First-principles data

crystal; space group; case; method; remark; result
hydroxylated hexagonal La2O3(0001), with 10.0 OH per nm²; -; "surface O atom (bonded to H and La, and to Al of the adsorbate; donating an H bond to O; 0.4 Å above the adsorbate-free surface's top heavy atom) beside the adsorbed product of the step O-H* + O-AlEt2* → (O)2AlEt* + C2H6 (earlier: AlEt3 monomer binds at O-H and loses Et as C2H6), coverage 0.83 per nm²"; r2SCAN ΔSCF on r2SCAN+rVV10 geometries; "its lab check passed, but had no case like this; one of several forms of this termination; the surface is metastable, as it has a lower form; the substrate's O line converged slowly; the product may have lower forms; a little less sure, as it converged slowly"; "XPS chemical shift of O 1s from the substrate component 2.61 eV; core-hole screening contribution to the O 1s BE shift relative to the substrate signal 1.57 eV"
amorphous SiO2 with 2.1 OSiMe3 and 2.1 OH per nm²; -; etch step (*O)3Si(OH) + HF(g) + HF(g) → (*O)3SiF + HF(g) + H2O(g) (HF replacing OH, with a second HF as the proton's relay), at the Si that starts bonded to O at 1.60, O at 1.61, O at 1.62 and O at 1.65 Å, whose 1.62 Å bond breaks, 1.45 nm² cell; transition-state theory on HSE06-D3(BJ)//r2SCAN+rVV10 with a CCSD(T) cluster correction; "r2SCAN+rVV10 missed its lab check on barriers; one patch of a glass that a learned potential made; one site of one small amorphous model"; "decadic logarithm of the barrier-crossing rate constant in s⁻¹ from the adsorbed state at 25 °C -5.0; decadic logarithm of the barrier-crossing rate constant in s⁻¹ from the adsorbed state at 250 °C 2.5; decadic logarithm of the barrier-crossing rate constant in s⁻¹ from the adsorbed state at 600 °C 6.5"
monoclinic hafnium dioxide; -; S_O-Ca_Hf complex, charge +1, spin 1/2, on the O site with 3 Hf at a mean 2.08 Å, about C1 symmetry, nucleus: Ca with 6 O at 2.15 to 2.42 Å and 1 S at 2.68 Å, part of the defect, 2.68 Å from the atom with the most spin; HSE; "this charge is never the stable one; the isotropic part lacks core polarization"; "⁴³Ca hyperfine tensor eigenvalue of smallest absolute value 0.64 MHz; Ca-43 hyperfine principal value with the intermediate modulus 0.74 MHz; principal ⁴³Ca hyperfine coupling largest in magnitude -2.18 MHz"
tantalum hemicarbide; P-3m1, trigonal; N diffusing interstitially, in the (001) plane, along the fastest direction, NH3 and H2 at 1 bar each, hypothetical dilute solid solution with no compound phases; r2SCAN+rVV10 + harmonic transition-state theory on rescaled r2SCAN geometries and vibrations; "not checked against measurements; one saddle of the network is mostly a move of host atoms, with an assumed prefactor; beyond the dilute limit, so only a formal value"; "log10 permeability in atoms/(m·s) at 100 °C -2.8; log10 permeability in atoms/(m·s) at 400 °C 8.9; log10 permeability in atoms/(m·s) at 800 °C 14.5"
an O vacancy near the interface of HfO2 on In-terminated InP(001); -; 0.3 Å into the amorphous HfO2 from interface 1, the upper cation-terminated (001) face of InP against HfO2, at a site bonded to 1 Hf + 2 In; HSE; "one site in one model; shallow levels aren't counted; includes a wider rearrangement of the stack; a lower structure may be missing"; stable charge from the valence band maximum to the conduction band minimum of InP 2 e
Si3H8(ads) → SiH3SiHSiH3(ads) + H(ads) on Si-terminated tetragonal WSi2(112), CH3-precovered at 4.8 nm⁻²; -; cell cross-section 1.24 nm^2; harmonic transition-state theory on r2SCAN+rVV10//rev-vdW-DF2; "the same calculation in rev-vdW-DF2 missed its lab check on clean surfaces' barriers; the barrier may be too high, as the path starts above the reactants' lowest state; the surface itself rearranges; the layer rearranges into a higher form than its reference, and a lower one may exist"; "log10 of the forward rate constant in s⁻¹ at 200 °C -1.7; log10 of the forward rate constant in s⁻¹ at 300 °C 0.8; log10 of the forward rate constant in s⁻¹ at 400 °C 2.5; log10 of the reactive sticking coefficient at 300 °C, neglecting site blocking by the layer -13.2"
reaction Ti(N(CH3)2)4* → Ti(CH3NCH2)(N(CH3)2)3* + H* on Si-terminated C54-TiSi2(111) precovered with 8.8 Si per nm²; -; cell cross-section 1.82 nm^2; harmonic transition-state theory on r2SCAN+rVV10//rev-vdW-DF2; "the same calculation in rev-vdW-DF2 missed its lab check on clean surfaces' barriers; the search may have missed a lower arrangement of the layer; may be too fast, as any rise to the separated fragments isn't counted"; "log10 of the forward rate constant in s⁻¹ at 200 °C 1.5; log10 γ at 300 °C, γ = reaction probability per gas-surface collision -1.3"
4H-SiC; P63mc; interstitial Cl, 4H polytype, charge +1, no free-carrier scattering, 1e20 defects/cm³, averaged over directions; r2SCAN + T-matrix and Boltzmann transport; "this method missed its lab check on dopants that give free carriers; the defect's scattering is probably a little low"; "suppression of the phonon thermal conductivity at 300 K 51 %; increase in thermal resistivity at 300 K 2.4 m K/kW"
SiO2 layer on Si0.5Ge0.5(001) strained to match silicon in-plane; -; Si dangling bond (backed by two Si and one Ge, a centre of the Pb family) near the interface, 0.9 Å into the Si0.5Ge0.5 from interface 1, total charge 0, reaction: Si• + HF → Si-F + H; HSE; "one path at one site in one model; the released atom ends up bonded, not free; an end point may not be fully relaxed; more than one step, with one saddle converged; not checked against measurements"; apparent activation energy relative to the separated neutral dangling bond and gas-phase HF 1.28 eV
OH on Cp-precovered Mo(321) (2.4 Cp/nm²); -; cell cross-section 1.67 nm^2; rev-vdW-DF2; "this method missed its lab check on clean surfaces; the layer rearranges into a lower form than its reference"; formation energy ΔE_f with respect to gaseous H2O and H2 -1.60 eV
amorphous H12Si108 (a-Si:H, 10 at.% H); -; reaction Si-Si + H2S → Si-SH + H-Si of one molecule with one Si-Si bond, one typical bond, r = 2.41 Å, CN = 4 for the attacked Si and 4 for the leaving Si, all neighbors Si, leaving-atom angles to the bond 90°/107°/118°; r2SCAN+rVV10; "this method missed its lab check on reaction energies; a learned potential made the glass; some cells of the glass have a lower form"; energy change on reaction, starting from the free gas and the gas-free glass (negative when favoured) -0.32 eV
pristine TiN(100); -; ordered monolayer of the amine C10H6F17N (R-NH2 → RNH2*, R = 1H,1H,2H,2H-perfluorodecyl), coverage 3.2 molecules nm⁻², 2 per surface cell; optB88-vdW on rev-vdW-DF2 geometries; not checked against measurements; energy of reaction per attached molecule starting from the unfunctionalised substrate and the gas (negative if downhill) -2.09 eV
polar o-Hf0.25Zr0.75O2 with 6.25% of the cations replaced by Al and 1.56% of the O sites left vacant as compensation; -; 0 GPa, one Zr23Hf7Al2O63 quasirandom supercell, lowest of the unconstrained ferroelectric switching paths found, 32 formula units; HSE06 on r2SCAN+rVV10 geometries; -; calculated band-gap energy (at the transition state) 5.14 eV
rhodium silicide; Pnma, orthorhombic; La_Si defect; r²SCAN; "not checked against measurements; may not be converged with the cell's size"; solution energy of La relative to bulk La and bulk Si 2.98 eV
Br-covered Si(111) with one adatom bound to each topmost Si; -; etch step (*Si)3SiBr + MeOH(g) → (*Si)3Si(OCH3) + HBr(g) (MeOH replacing Br), supercell cross-section 1.15 nm²; r2SCAN+rVV10; not checked against measurements; "adsorption energy of the pre-reaction complex (negative if exothermic) -0.25 eV; E(separated products) − E(separated reactants) 0.07 eV; E(adsorbed products) − E(separated reactants) -0.15 eV; desorption energy E_des of the volatile product 0.21 eV"
the reactant complex of the gas-phase abstraction Rh(EtCp)(cod) + OH → Rh(cyclo[C(CHCH3)CHCHCHCH])(cod) + H2O; -; "doublet; cod: 1,5-cyclooctadiene"; ωB97X-D3(BJ); -; "carbon–hydrogen distance for the bond that the reaction cleaves 1.10 angstrom; Mayer bond order (MBO) of the C–H bond cleaved during the reaction 0.92; O-H internuclear distance for the bond formed in going from reactants to products 2.63 angstrom; Mayer bond order (MBO) of the O–H bond created during the reaction 0.00"
an extra W atom in amorphous SiOₓ with x = 1.5; -; charge +3, mean over cells' lowest sites; r²SCAN; "the glass is a bond-switching model; charge or spin leaves the guest in some cells"; total spin magnetic moment 1 Bohr magnetons
decomposition of adsorbed CH3CH2CCHCCHCH to adsorbed CHCHCCHC and adsorbed C2H5 on Co/Si-terminated CoSi2(110); -; -; harmonic transition-state theory on RPBE//rev-vdW-DF2; -; "log10 of the forward rate constant in s⁻¹ at 200 °C -2.6; log10 of the forward rate constant in s⁻¹ at 300 °C 0.1; log10 of the forward rate constant in s⁻¹ at 400 °C 2.0; base-10 logarithm of the per-site reverse rate constant in s⁻¹ at 300 °C and unit coverages 5.1"
polar o-ZrO2 with 6.25% of the cations replaced by La and 1.56% of the O sites left vacant as compensation; -; film orientation (111), +1% biaxial strain, Zr30La2O63 simulation cell, one quasi-random structure; r2SCAN+rVV10; not checked against measurements; calculated band-gap energy (counting any defect levels) 3.85 eV
hydroxylated anatase TiO2(001) at a terminal OH coverage of 4.7 nm⁻²; -; "Ti atom (in C6H18N3O3Ti; bonded to 3 N, and to O of the surface) of the adsorbed product of the step O-Ti(NMe2)3* + O3 → O-Ti(NMe2)2(NMeCH2-OOOH)* (earlier: Ti(NMe2)4 binds at O-H and loses NMe2 as HNMe2), adsorbate coverage of 0.78 per nm²"; r2SCAN ΔSCF on r2SCAN+rVV10 geometries; "not checked against measurements; the real surface's full reconstruction is left out; the product may have lower forms; less sure for a transition metal in a compound"; "core-level Ti 2p3/2 binding-energy shift (relative to Ti bonded to 4 N in gaseous Ti(NMe2)4) 0.86 eV; initial-state part of the Ti 2p3/2 shift (relative to Ti bonded to 4 N in gaseous Ti(NMe2)4) 1.64 eV; final-state (screening) part of the Ti 2p3/2 shift (relative to Ti bonded to 4 N in gaseous Ti(NMe2)4) -0.78 eV"
antipolar orthorhombic Pbca HfO2 with a cerium cation fraction of 6.25%; -; coherent with the (001) plane of the polar phase at +1% biaxial strain, in its own most stable orientation, one SQS supercell (Hf30Ce2O64); LDA; not checked against measurements; "shortest pseudocubic lattice parameter 4.943 angstrom; intermediate axis length of the pseudocubic unit cell 5.056 angstrom; maximum pseudocubic lattice parameter 5.252 angstrom"
Ti2AlN; P63/mmc; Ta migration by the vacancy mechanism, on Al's site, paired with a vacancy of Al; r²SCAN; not checked against measurements; impurity–vacancy binding energy (positive if attractive) 0.03 eV
wurtzite zinc(II) oxide; P63mc, hexagonal; Va_O-S_O complex, total spin moment of 1 μB in the +1 charge state and 0 μB in the 0 charge state; r²SCAN; "one charge is never the lowest (negative U); such barriers missed their lab check, and real ones can be far lower"; "classical thermal barrier for electron capture from the 1D configuration-coordinate model, starting charge state +1 0.00 eV; ΔE_b for e⁻ capture (Marcus), initial charge state +1 0.00 eV; classical hole-capture energy barrier from the crossing of the configuration-coordinate curves, initial charge 0 0.04 eV; hole capture barrier from Marcus theory (initial charge state 0) 0.04 eV"
β-Si3N4(0001) (NH2: 6.0 nm⁻², NH: 6.0 nm⁻²); -; "band of the N-H stretch of hydrogen-bonded NH2 bonded to Hf and Si (the lower in wavenumber of 2 such; one mode per cell) at the reacting site before the step N-H* + N-Hf(NH2)3* → (N)2Hf(NH2)2* + NH3 (earlier: HfCl4 binds at N-H and loses Cl as HCl, then NH3 replaces the grafted group's Cl with NH2, releasing HCl (three times)), supercell cross-section 1.5 nm²"; GGA-PBEsol; "not checked against measurements; rough, from few k-points"; I_IR per cell (in-plane, x + y) 490 km/mol
reaction Si2Cl6* → 2 SiCl3* on Co/Si-terminated CoSi(100) precovered with 1.9 (Cp) per nm²; -; cell cross-section 1.56 nm^2; optB88-vdW//rev-vdW-DF2; "the same calculation in rev-vdW-DF2 missed its lab check on clean surfaces' barriers; the barrier may be far too high, as the path may not begin at the reactant's lowest pose; the clean surface's value is doubtful; the clean surface's cell may differ in width"; transition-state destabilization relative to the clean surface, both energies referenced to the gas (positive = less stable) 0.87 eV
Ni/Si-terminated NiSi(010) with O in a subsurface interstitial position; -; axis order b < a < c, 1.7 nm⁻² of O, most stable site (depth 2.15–4.3 Å); BEEF-vdW on rescaled rev-vdW-DF2 geometries; "the same calculation in rev-vdW-DF2 missed its lab check on pure metals; metastable, as a structure with a displaced host atom lies lower"; "absorption energy E_abs (O from gaseous H2O minus H2, negative values exothermic) 2.34 eV; relative energy vs. surface O 3.44 eV"
amorphous Ga-Zn-O with Ga:Zn = 1:2; -; "O atom (bonded to 2 Ga and 1 Zn; 3.99 Å from the defect) at interstitial H (charge -1; as H on metal; nearest metals Zn at 1.6 Å, Zn at 1.8 Å, Ga at 3.2 Å, Ga at 3.4 Å and Zn at 3.5 Å)"; r²SCAN; "not checked against measurements; a learned potential made the glass; usually not the lowest form at this charge; includes a lasting rearrangement of the glass; without the cell's charged background, about 0.2 eV higher per unit of positive charge; with the core hole its sign may differ"; "initial-state oxygen 1s core-electron binding energy minus its mean value in the film without defects 0.41 eV; change in the atom's initial-state O 1s binding energy on introducing the defect -0.11 eV"
Al3Hf; I4/mmm; free-standing 0.23 nm thick (112) film, D022 structure, 1 atomic layer, 300 K, current along [11-1]; RPBE on rescaled r2SCAN geometries; "not checked against measurements; the relaxation wasn't fully converged; functionals differ widely on its moments"; "width-normalized ballistic conductance at ΔE_F = -0.2 eV 3.10 G₀/nm; width-normalized ballistic conductance at ΔE_F = -0.1 eV 3.04 G₀/nm; width-normalized ballistic conductance at ΔE_F = +0.1 eV 3.29 G₀/nm; width-normalized ballistic conductance at ΔE_F = +0.2 eV 1.93 G₀/nm"
Ir(CH2CHCH2)3* dissociation into Ir(CH2CHCH2)2* and CH2CHCH2* on Ir(211) with 7.7 preadsorbed NH per nm²; -; cell cross-section 1.82 nm^2; harmonic transition-state theory on RPBE//rev-vdW-DF2; "may be too fast, as any rise to the separated fragments isn't counted; the reactant is unbound in this method, so this means little"; "log10 of the forward rate constant in s⁻¹ at 200 °C 5.9; log10 of the forward rate constant in s⁻¹ at 300 °C 7.1; log10 of the forward rate constant in s⁻¹ at 400 °C 8.0"
tungsten; Im-3m, cubic; unsupported 4.94-nm-thick nanosheet with (110) faces, made, 22 atomic layers thick, [1-1-1] transport direction, T = 300 K; RPBE on rescaled r2SCAN geometries; not checked against measurements; "width-normalized ballistic conductance at ΔE_F = -0.2 eV 54.0 G₀/nm; width-normalized ballistic conductance at ΔE_F = -0.1 eV 54.2 G₀/nm; width-normalized ballistic conductance at ΔE_F = +0.1 eV 62.8 G₀/nm; width-normalized ballistic conductance at ΔE_F = +0.2 eV 69.5 G₀/nm"
aqueous-phase Si–O bond-breaking reaction between H3PO4 and SiF3-OH; -; 3 added explicit waters, c(etchant) = 1 mol/L, along the associative path; r2SCAN-D4/SMD//B3LYP-D4; "this method missed its lab check; the change with temperature is unreliable; rough, as its top isn't a saddle"; "decadic logarithm of the Eyring–Polanyi rate per bond in s⁻¹ at 80 °C with etchant at 1 mol dm⁻³ 5.9; decadic logarithm of the Eyring–Polanyi rate per bond in s⁻¹ at 160 °C with etchant at 1 mol dm⁻³ 5.5"
F on O's site in amorphous InGaZnO4; -; at an O site originally bonded to Ga at 1.90 Å, Zn at 2.13 Å, In at 2.18 Å, In at 2.25 Å; r²SCAN; "a learned potential made the glass; not checked against measurements; one site in one model"; Fermi level, counted upwards from the conduction band minimum, at which the ion takes two electrons and parts into a neutral O vacancy and a distant ion (charge +1) 0.88 eV